DFT results

Compound; System; Functional; Remark; Equilibrium trap charge state with EF at Ev of Si [e]; Stable charge state with the Fermi level at the conduction band minimum of Si [e]
oxygen vacancy (V_O) in the vicinity of the HfO2/Si(001) interface; 1.0 Å into the amorphous HfO2 from interface 2, the lower (001) face of Si against HfO2, at a site bonded to 1 Hf + 1 Si; HISS; "one site in one model; shallow levels aren't counted; a lower structure may be missing"; 2; 0.00
near-interface hydrogen interstitial in SiO2/Si(001) model 2; 1.9 Å from interface 2 into the Si, q = +1: bonded to 2 Si, q = -1: bonded to 1 Si; r²SCAN; "one site in one model; shallow levels aren't counted"; 1; -1